Computed values

Formula	Symmetry	Case	Method	Result
Ti2Ta	-	(10-11)-oriented film, ≈9 Å thick, Ti → Zr substitution at the outermost Ti sites	HSE06 hybrid DFT	electronic DOS in a window of about ±0.2 eV centered on the Fermi energy 1.072 states/eV per atom
CoNiZnGe	F-43m, cubic	-	BEEF-vdW	electronic DOS in a window of about ±0.2 eV centered on the Fermi energy 0.626 states/eV per atom; mean Fermi velocity ⟨vF⟩ 3.892 10⁵ m/s; DOS spin polarization near EF -26.86 %; largest local magnetic moment (spin contribution) 0.713 μB